Calculations on a free pair of neutral neon and lanthanum atoms (lowest electronic state found, the interaction energy over the bare nuclei's repulsion) with scalar-relativistic r2SCAN (remark: not checked against measurements; r2SCAN's free La atom has a configuration that isn't the lowest in CCSD(T)) yield a screening function (0.9 Å apart) of 0.0152, a screening function (1 Å apart) of 0.0106, a screening function (1.1 Å apart) of 0.00767, a screening function (1.2 Å apart) of 0.00568, a screening function (1.3 Å apart) of 0.00428 and a screening function (1.4 Å apart) of 0.00324. With scalar-relativistic r2SCAN, we obtain for a free pair of neutral argon and potassium atoms (lowest electronic state found, the interaction energy over the bare nuclei's repulsion) (remark: not checked against measurements) a screening function (1 Å apart) of 0.0194, a screening function (1.1 Å apart) of 0.0150, a screening function (1.2 Å apart) of 0.0120, a screening function (1.3 Å apart) of 0.00975, a screening function (1.4 Å apart) of 0.00774 and a screening function (1.5 Å apart) of 0.00610. Calculations on a free pair of neutral germanium and strontium atoms (lowest electronic state found, the interaction energy over the bare nuclei's repulsion) with scalar-relativistic r2SCAN (remark: not checked against measurements) yield a screening function (1.3 Å apart) of 0.00328, a screening function (1.4 Å apart) of 0.00237, a screening function (1.5 Å apart) of 0.00171, a screening function (1.6 Å apart) of 0.00122, a screening function (1.8 Å apart) of 0.000610 and a screening function (2 Å apart) of 0.000284. With scalar-relativistic r2SCAN, we obtain for a free pair of neutral aluminum and niobium atoms (lowest electronic state found, the interaction energy over the bare nuclei's repulsion) (remark: not checked against measurements) a screening function (0.5 Å apart) of 0.0692, a screening function (0.6 Å apart) of 0.0462, a screening function (0.7 Å apart) of 0.0327, a screening function (0.8 Å apart) of 0.0242, a screening function (0.9 Å apart) of 0.0183 and a screening function (1 Å apart) of 0.0136.